First-principles data

- tetragonal Ta4N5 [I4/m], F_i migration, on the way F takes a site of N and pushes that atom out, at the highest saddle for diffusion along [001], F next to 2 Ta and 2 N: r2SCAN (remark: rough, from a coarse k-mesh) V_rel 18.0 Å3
- 16-formula-unit rock-salt MgO supercell with 1 Sc_Mg and 1 Li_Mg, lowest arrangement found, stress-free, space group I4/mmm, pseudocubic axes a ≤ b ≤ c, single domain at 0 K and fixed strain: PBEsol (remark: not checked against measurements; r2SCAN+rVV10 misses the rise in permittivity seen in real (Be,Mg)O films) large-signal permittivity along c over ±1 MV/cm 11.6, induced polarisation along the c axis at 1 MV/cm 0.93 μC cm⁻², charged energy density for a c-axis field of 1 MV/cm 0.47 J/cm³
- bare Pt(111), C atom (in C4H10AlO; bonded to 3 H and Al) of the adsorbed product of the step AlMe2(OiPr) → AlMe(OiPr)* + Me*, coverage 0.94 per nm²: r2SCAN+rVV10 (remark: the program warned about the relaxation's electronic state; the product may have lower forms) carbon–hydrogen bond length 1.09 Å, carbon–aluminum bond length 1.95 Å, vertical offset Δz from the highest non-H atom of the pre-adsorption surface 3.6 Å
- amorphous gallium zinc oxide with an atomic Ga:Zn ratio of 1:2, O atom (bonded to 2 Ga and 2 Zn; 2.60 Å from the defect) at an O vacancy holding one H (charge -1; as H on metal; the missing O was bonded to 2 Ga and 1 Zn; nearest metals Zn at 1.8 Å, Ga at 1.9 Å, Ga at 2.1 Å, Zn at 2.7 Å and Ga at 3.4 Å): r2SCAN (remark: not checked against measurements; a learned potential made the glass; metals trap two of the electrons, and in HSE06 such forms are almost never as stable as charge +1; without the cell's charged background, about 0.2 eV higher per unit of positive charge; with the core hole its sign may differ) initial-state chemical shift of the O 1s binding energy from its mean in the defect-free film -0.15 eV, change in the atom's initial-state O 1s binding energy on introducing the defect -0.06 eV
- aqueous OH⁻ etching of the ring Si–Si bond SiH(OH)-SiH2 in SiH(OH)(SiH2)4, a cluster model of a-Si, 3 further explicit waters, etchant at 1 mol/L, associative path: ωB97M-V/SMD//B3LYP-D4 (remark: this method missed its lab check) gas-phase electronic term ΔE‡_gas of the Gibbs energy of activation at 25 °C 64.1 kJ/mol, continuum solvation contribution to the Gibbs energy of activation at 25 °C -14.7 kJ/mol, ZPE part of the Gibbs barrier (25 °C) -14.6 kJ/mol, thermal enthalpy contribution to ΔG‡ at 25 °C -0.7 kJ/mol, ΔG‡ − ΔH‡ at 25 °C (entropic term, −TΔS‡) 0.8 kJ/mol
- bare anatase-phase TiO2 (101) substrate, F atom (bonded to Ti of the surface; F-surface Ti 1.75 Å) of reacted XeF2 (split into Xe (with no bond to the surface) and 2 × F (on Ti)), coverage 0.86 per nm²: HSE06 ΔSCF on r2SCAN+rVV10 geometries (remark: not checked against measurements; other products may be lower) F 1s binding energy shift relative to F bonded to Xe in gas-phase XeF2 -1.50 eV
- extra hydrogen atom in an interstitial position near the boundary between HfO2 (amorphous) and WSe2 (monolayer), 4.0 Å into the amorphous HfO2 from interface 1, bonded to 1 O at charge +1, bonded to 2 Hf at charge -1: HISS (remark: one site in one model; the same calculation in HSE06 missed its lab check) +1/-1 transition energy above the valence-band top of single-layer WSe2 1.24 eV
- cubic quicklime [Fm-3m], cleavage along the (100) plane, cut between atomic planes 2.40 Å apart, with Ca and O outermost on both sides: r2SCAN unrelaxed separation energy at an opening displacement of 0.15 Å 0.072 J m⁻², unrelaxed separation energy at an opening displacement of 0.3 Å 0.229 J m⁻², unrelaxed separation energy at an opening displacement of 0.45 Å 0.415 J m⁻², unrelaxed separation energy at an opening displacement of 0.6 Å 0.599 J m⁻², unrelaxed separation energy at an opening displacement of 0.8 Å 0.820 J m⁻², unrelaxed separation energy at an opening displacement of 1.05 Å 1.043 J m⁻²
- interstitial H in amorphous In-Nb oxide (In:Nb = 5:1), charge +1, as a hydroxyl whose O is bonded to Nb at 2.12 Å, In at 2.16 Å, with the next O 2.2 Å from H: r2SCAN (remark: a learned potential made the glass; this method's wavenumbers just missed their lab check) O-H stretching mode frequency (harmonic) 3668 1/cm, d(O–H) 0.971 Å, Bader charge on H 0.62 e
- zinc-blende ZnS [F-43m], Al on Zn's site next to Na on Zn's site, charge 0, atom: S with 1 Al at 2.22 Å, 2 Zn at 2.34 Å and 1 Na at 2.58 Å, 2.2 Å from the defect: r2SCAN ΔSCF (remark: such values missed their lab check, which had only other elements) ΔE_B(S 2p) relative to the perfect crystal -0.07 eV, S 2p BE shift due to initial-state effects, relative to the perfect lattice -0.29 eV, ΔE_B(S 2p) due to final-state effects (vs. the pristine host) 0.22 eV
- reaction HCl* + O* → OH* + Cl* on Si-terminated ZrSi2(021) (axes c < a < b): RPBE//rev-vdW-DF2 energy barrier measured from the isolated adsorbed reactants 0.06 eV
- ferroelectric orthorhombic hafnia, complex of an O vacancy and Si on the Hf site, charge +1, at a 4-fold site of O, C1 symmetry: RPBE at r2SCAN's lattice average distance between the defect Si atom and 3 neighboring O atoms 1.785 Å